Computed values

We ran r2SCAN-D4//ωB97X-D3(BJ) on gaseous PClBr2 (name: dibromochlorophosphine) (remark: not checked against measurements) and found that its adiabatic ionization energy is 9.24 eV, its vertical EA is 0.28 eV, its EA_ad is 1.81 eV and its VDE of the anion is 3.53 eV. When the recoil ejection of Cl from the surface of (110) surface of copper, initially bare, with 1.4 chlorine atoms added per square nanometer (Cl recoil perpendicular to and away from the surface, outermost site, 2 Cl–Cu surface bonds, cell area 0.72 nm², 0 K) is calculated with r2SCAN molecular dynamics (remark: not checked against measurements), the residual outward Ek of escaped Cl (est., E_recoil = 5.516 eV) is 1.69 eV. When Fe on Ti's site in anatase TiO2 in I41/amd (charge -1, spin 5/2, about D2d symmetry, nucleus: Ti with 6 O at 1.87 to 1.99 Å, 3.75 Å from the atom with the most spin, mean of 4 alike) is calculated with r2SCAN on HSE06 geometries (remark: not checked against measurements), the ⁴⁷Ti quadrupolar coupling constant is -12.5 MHz. When vacancy-mediated migration of Co in MoP in P-6m2, no. 187 (replacing phosphorus, with a phosphorus-site vacancy as its partner) is calculated with PBEsol on r2SCAN geometries (remark: not checked against measurements), the vacancy–solute binding energy, positive for attraction is -0.03 eV. When the aqueous cleavage of the Si-Ge bond of SiH2(GeH3)-GeH3 (a cluster model of SiGe) by water (helped by NH3) (3 further explicit waters, etchant at 1 mol/L, an alternative to the lowest path found, associative path) is calculated with ωB97M-V/C-PCM//B3LYP-D4 (remark: this method missed its lab check; rough, as a constrained structure stands in for a saddle; ωB97M-V's barriers for Ge and SiGe are far above those from measured etch rates), the Gibbs free energy of activation ΔG‡ at 25 °C for the greatest climb from the reactants or any previously reached minimum is 79.8 kJ mol⁻¹. When shear displacement of 1/2[11-1] across the (112) slip plane in W in Im-3m, no. 229 is calculated with PBEsol on r2SCAN geometries (remark: not checked against measurements), the unstable stacking energy, atoms relaxed only perpendicular to the fault plane is 1896 mJ/m². When Ge on the Al site neighboring the H interstitial (Ge_Al–H_i) in corundum (Al2O3) (charge -1, spin 1/2, about C3 symmetry, nucleus: O with 4 Al at 1.88 to 1.99 Å and 1 H at 2.05 Å, 3.1 Å from the atom with the most spin, mean of 3 alike) is calculated with HSE06, the isotropic ¹⁷O HFCC is -6.62 MHz, the b(¹⁷O) in A∥ = a + 2b is -1.57 MHz, the oxygen-17 quadrupole coupling constant (QCC) is 2.70 MHz, the asymmetry parameter of the electric-field-gradient (EFG) tensor is 0.40, the atomic spin population (Voronoi partitioning) is 0.008 electrons and the atomic s spin population ρs (PAW sphere) is 0.001 electrons. We ran ωB97M-V/SMD//B3LYP-D4 on the cleavage of the Si–O bond by aqueous OH⁻ in the SiF3-OSiH3 cluster model of SiO2 (3 extra explicit H2O, [etchant] = 1 M, associative pathway) (remark: this method missed its lab check; the change with temperature is unreliable) and found that its Gibbs free energy of activation ΔG‡ at 80 °C for the greatest climb from the reactants or any previously reached minimum is 68.8 kJ mol⁻¹ and its log10 k (Eyring, per bond, k in s⁻¹, 80 °C, 1 M etchant) is 2.7. We ran PBE0-D3(BJ)//ωB97X-D3(BJ) on dissociative electron attachment to gas-phase GaF3(py) yielding GaF3⁻ and pyridine (py: pyridine) (remark: not checked against measurements) and found that its thermochemical threshold at 0 K is -0.15 eV. We ran r²SCAN on the twin boundary in TaN (WC-type, twin plane (10-12)) (remark: not checked against measurements) and found that its grain boundary energy is 1.331 J m-2 and its Vxs/A is 0.49 Å. We ran r²SCAN on the fcc Cu(111) / 7 atomic planes of bcc Ta(110) / fcc Cu(111) junction (listed from the bottom up, matched at 14:10:14 surface cells, strained by up to 2.1%, each crystal's close-packed rows turned from the last one's by 9° then 9°, the two leads aligned) (remark: an idealized interface) and found that its electrons lost per unit area by the lower Cu (Bader analysis, negative if gained) is -3.9 e/nm², its areal Bader charge density of the Ta is 7.8 e/nm² and its net Bader charge of the upper Cu normalised to interface area is -3.9 e/nm². We ran r2SCAN ΔSCF on r2SCAN+rVV10 geometries on a Cl atom (bonded to Zr, and to Ti of the surface; one of 4 alike) of intact adsorbed ZrCl4 on pristine TiN (100) facet (surface concentration Γ = 0.86 nm⁻²) (remark: not checked against measurements) and found that its Cl 2p3/2 core-electron binding energy shift (ΔCEBE) relative to Cl bound to Zr in an isolated ZrCl4 molecule once the adsorbate-free substrate's work function is added is -3.82 eV, its Cl 2p3/2 BE shift, initial-state part (adsorbate-free surface WF added, reference: Cl bonded to Zr in gas-phase ZrCl4) is -1.67 eV and its final-state contribution to the Cl 2p3/2 core-level shift relative to Cl bonded to Zr in gas-phase ZrCl4, with the work function of the adsorbate-free surface added is -2.15 eV. When the reaction IrF6* + AlH2* → IrF5* + AlH2F* on the Al/Ir-terminated IrAl(110) surface is calculated with rev-vdW-DF2 (remark: this method puts whole depositions too far uphill; the surface itself rearranges; a bond is so stretched that an adsorbate may be little more than its pieces), the energy change of the surface reaction, each species adsorbed on its own is -3.48 eV. We ran ωB97M-V//ωB97X-D3(BJ) on the Cl-loss channel forming Hf(NH2)3⁻ in DEA to gaseous HfCl(NH2)3 (remark: not checked against measurements) and found that its thermochemical threshold at 0 K is 5.35 eV. We ran HSE06 + transition-state theory with r2SCAN prefactors on V_O in amorphous In-Ga-Zn-O (In:Ga:Zn = 4:1:1 at. ratio) (174-atom supercell, sample 2) (remark: a learned potential made the glass; not checked against measurements; the highest saddle's energy is only estimated; corrected for the glass's own relaxation) and found that its activation energy for defect diffusion (charge +2, 100–400 °C) is 1.48 eV and its log10 of the diffusion prefactor in cm²/s (charge +2, 100 to 400 °C) is -1.6. We ran r²SCAN on fcc Ag(111) capped by fcc Rh(111) (lower crystal first, 13:16 ratio of surface cells, max. strain 1.4%, 14° between close-packed directions of adjacent crystals) (remark: an idealized interface) and found that its electrons lost per unit area by the lower Ag (Bader analysis, negative if gained) is 0.6 e/nm² and its net Bader charge of the upper Rh normalised to interface area is -0.6 e/nm². When P4V in C2/c, no. 15 is calculated with r2SCAN+rVV10//rev-vdW-DF2 (remark: only collinear orders in a small cell were searched), the M_tot per f.u. is 0.00 μB and the site magnetic moment (max.) is 1.26 μB. We ran ωB97M-V/SMD//B3LYP-D4 on the first transition state (TS1) for breaking the Si-N bond of the Si3N4 model cluster SiF3-NH2 with OH⁻(aq) (3 further explicit waters, etchant at 1 mol/L, associative path; at this point: Si-O forms) and found that its Wiberg bond index (WBI) for the Si-N bond to the departing group is 0.93, its IAO-derived charge of the silicon center is 2.05 e, its IAO-derived partial atomic charge on the N being displaced is -1.09 e and its Si-O WBO (bond being formed) is 0.05. We ran r2SCAN+rVV10 on a slab model of the tetragonal Hf0.5Zr0.5O2 (110) surface (P42/nmc, free-standing, 3 cation layers) (orientation given in the axes of a 3.6 × 3.6 × 5.2 Å cell, Hf planes alternating with Zr planes, both faces clean) (remark: not checked against measurements; the film left that phase as it relaxed, and what it became depends on the search; the k-mesh can miss a band edge) and found that its ionisation energy (mean of both faces) is 7.54 eV, its mean electron affinity of the two faces is 3.17 eV and its calculated band gap Eg (counting any surface states) is 4.37 eV. When the twin lamella with a thickness of 3d (d = interplanar spacing) on (111) in AlP in F-43m, no. 216 (two-interface total) is calculated with PBEsol on r2SCAN geometries, the fault-induced potential step ΔV (electron potential energy), crossing towards the cation face is 0.064 eV. We ran PBEsol on antipolar orthorhombic (Pbca) Hf0.5Zr0.5O2 with Lu on 6.25% of the cation sites and Ta on 6.25% of the cation sites (stress-free, one quasi-random Hf14Zr14Lu2Ta2O64 cell) (remark: not checked against measurements) and found that its calculated band gap Eg (counting any defect levels) is 3.67 eV. When interstitial F at the coincidence interface of Pnma NiSi(010) with two sheets of graphene (one solute in every 1.13 nm², 4:21 surface cells coincident, 12.6° twist, graphene lattice strained by 2.4% and 1%) is calculated with r2SCAN+rVV10 (remark: the same calculation in r2SCAN missed its lab check; an idealized interface, with no sites tried inside the graphene), the change in Griffith work of interfacial separation per solute atom (Rice-Wang, negative if embrittling), solute on the NiSi fracture surface is -0.26 eV and the solute-induced change in the work of separation per unit area, with the solute left on the NiSi fracture surface is -0.04 J m-2. We ran r²SCAN on interstitial hydrogen in amorphous indium gallium zinc oxide (In:Ga:Zn = 2:1:1) (q = -1, H attached to an O that binds Ga at 1.89 Å, In at 2.27 Å and In at 2.37 Å, with the second-nearest O 1.51 Å from H) (remark: a learned potential made the glass; this method's wavenumbers just missed their lab check) and found that its harmonic O–H stretch wavenumber is 2746 1/cm, its d_O-H is 1.010 Å and its net atomic charge of H from Bader analysis is 0.62 e. When the gas-phase dissociation SeMe(vinyl)⁻ (in loosely held pieces) → Se(vinyl) + CH3⁻ is calculated with ωB97M-V//ωB97X-D3(BJ) (remark: not checked against measurements; the ion is at best metastable), the dissociation energy (T = 0 K) is 2.08 eV. We ran r2SCAN on HSE06 geometries on N on the O site neighboring the H interstitial (N_O–H_i) in hafnon (HfO4Si) (charge +1, spin 1/2, about C1 symmetry, nucleus: O with 1 Si at 1.64 Å and 2 Hf at 2.14 to 2.29 Å, 2.64 Å from the atom with the most spin) (remark: this charge is never the stable one; in a test radical the isotropic part was over 25% off the all-electron value) and found that its isotropic ¹⁷O HFCC is -13.9 MHz and its b(¹⁷O) in A∥ = a + 2b is -4.69 MHz. When a Ni-site vacancy (VNi) in Al3Ni2 in P-3m1, no. 164 is calculated with RPBE + transition-state theory with r2SCAN vibrations (remark: the same calculation in r2SCAN missed its lab check on diffusion in compounds), the log10(D_defect,c / cm² s⁻¹) at 300 °C is -21.8. When OH on Ni(111) (A = 0.85 nm²) is calculated with rev-vdW-DF2 (remark: the surface itself rearranges), the work function of the adsorbate-covered surface at 11.8 per nm² is 4.51 eV and the average net Bader charge on each adsorbate at 11.8 nm^-2 is -0.51 e. When the surface reaction IrH(CO)3(ads) + H(ads) → Ir(CO)3(ads) + H2(ads) on Ir(111) is calculated with harmonic transition-state theory on optB88-vdW//rev-vdW-DF2 (remark: the same calculation in rev-vdW-DF2 missed its lab check on barriers; a lower path, on which other bonds change too, may exist), the log10 of the forward reaction rate per site in s⁻¹ at unit coverages and 200 °C is 4.7, the log10 of the forward reaction rate per site in s⁻¹ at unit coverages and 300 °C is 6.4, the log10 of the forward reaction rate per site in s⁻¹ at unit coverages and 400 °C is 7.6 and the lg(k_rev/s⁻¹) at 300 °C, site-normalised, unit coverages is 8.7. We ran transition-state theory on ωB97M-V//r2SCAN+rVV10 on the reaction Ru(acac)2(CO)2 → Ru(acac)2(CO)* + CO (Ru(acac)2(CO)2 = bis(acetylacetonato)dicarbonylruthenium) at a full inhibitor layer of bis(dimethylamino)dimethylsilane (bound by SiMe2(NMe2)2 + H* → SiC4H12N* + C2H7N; 2.1 per nm²) on amorphous SiO2 with 4.1 OH/nm² (lateral cell area 1.45 nm², under 10 Pa of gas) (remark: not checked against measurements; one patch of a glass that a learned potential made; the slab has a lower form; with estimated vibrations) and found that its log10 of the net rate per site in s⁻¹ at 150 °C, for this reaction in the absence of competing ones is -17.0, its log10 of the net rate per site in s⁻¹ at 250 °C, for this reaction in the absence of competing ones is -14.5 and its log10 of the net rate per site in s⁻¹ at 350 °C, for this reaction in the absence of competing ones is -12.8. When the reaction [GeF2(OH)3]⁻ + H2O ⇌ [GeF2(OH)4]²⁻ + H⁺ in aqueous solution is calculated with PBE0-D3(BJ)/SMD//B3LYP-D4 with 12 explicit outer waters (remark: the same calculation in ωB97M-V/SMD missed its lab check; the method's mean absolute error on like measurements is 2.2 log units), the negative base-10 logarithm of the acid dissociation constant at 25 °C is 10.3. When HNMe2 adsorbed on Ru(0001), with a quarter layer of O in hcp hollows (2×2) (non-dissociative adsorption, θ = 0.99 nm⁻²) is calculated with vdW-DF2 (remark: not checked against measurements), the adsorption energy (negative if bound) is -1.19 eV. We ran PBE0-D3(BJ)//ωB97X-D3(BJ) on electron-impact ion-pair formation from gas-phase SiFCl giving SiF⁺ and Cl⁻ (remark: not checked against measurements) and found that its thermochemical threshold at 0 K is 8.60 eV.